Simulation summary

Compound & Space group & System & Method & Result & observed \\
\hline
orthorhombic TiTa$_6$W$_5$ & Immm & - & r2SCAN+rVV10 & magnetic moment per atom 0.00 Bohr magnetons per atom & - \\
(001) Cu$_{6}$Pd$_{6}$Ho surface & Immm & - & the study of adsorption in HSE06 (starting from r2SCAN's structures) & HSE06 adsorption energy of H -0.63 eV; HSE06 adsorption energy of CO -1.286 eV; HSE06 adsorption energy difference E$_{ads}$(H) − E$_{ads}$(CO) 0.66 eV & - \\
ZnBeGe2N4 & Pc & (210) surface & r²SCAN & surface energy γ 1.92 J m-2 & - \\
monoclinic Sr$_3$MgSn$_3$ & C2/m & (20$\bar{1}$) surface & r²SCAN & r2SCAN molecular adsorption energy of NH$_3$ -0.79 eV & - \\
tetragonal Ag$_2$BeSnTe$_4$ & I$\bar{4}$ & gap: HSE06, wavelength: 589, thickness: 500 & HSE06 (with r2SCAN's spin-orbit coupling added) & calculated E$_{gap}$ with SO coupling 0.93 eV; calculated difference between the minimum direct and fundamental band gaps including spin–orbit coupling 0.08 eV & - \\
tetragonal Au$_2$Be & I4/mmm & - & r²SCAN & shear modulus G 31 GPa; Young's modulus (Y) 87 GPa & - \\
TiTeSe & P21/m & - & r2SCAN+rVV10 & ρ$_{calc}$ 5.57 g/cc; decomposition energy (negative if stable) 12 meV/atom; cohesive energy E$_c$ 4.42 eV per atom; density of states at the Fermi energy 0.27 per eV per atom & TiTeSe (CdI2 type, P-3m1): density 5.79 g/cm³ (X-ray diffraction) \\
orthorhombic Sr$_2$Pd$_3$Sb$_3$ & Immm & (107) surface & r²SCAN & surface energy γ 0.75 J m-2 & - \\
Sb3O7F & Cmmm & - & r²SCAN & magnetic moment per atom 0.00 Bohr magnetons per atom & - \\
monoclinic Ag$_{24}$AsP$_7$Se$_{32}$ & Cm & - & r2SCANh & calculated bandgap 1.35 eV & - \\
tetragonal Cd$_3$BeTe$_4$ & I$\bar{4}$2m & (110) surface & HSE06, as a correction to r2SCAN+rVV10 & ionisation potential at the HSE06 level 5.68 eV; electron affinity χ of the lowest-energy surface calculated with HSE06 3.47 eV & - \\
hexagonal Cd$_5$Sn & P$\bar{6}$m2 & - & r2SCAN+rVV10 & ρ$_{calc}$ 8.49 g/cc; decomposition energy (negative if stable) 72 meV/atom; cohesive energy E$_c$ 1.61 eV per atom; density of states at the Fermi energy 0.29 per eV per atom & - \\
monoclinic CdZn$_2$Te$_3$ & Cc & - & r²SCAN & volume 30.6 Å3/atom & - \\
Pr5AgSn3 & P63/mcm & (10-12) surface & r2SCAN+rVV10 & surface energy γ 1.09 J m-2 & - \\
AgC6F5 & P-1 & B on C's site & r2SCAN+rVV10, against HSE06's band edges & donor CTL below the CB minimum 3.91 eV; acceptor transition level of the dopant relative to the valence-band maximum 2.24 eV; depth of the deepest CTL from the closest band edge 1.85 eV & - \\
ZrNiGa & P-62m & - & r²SCAN & ΔH$_f$ -0.69 eV per atom & - \\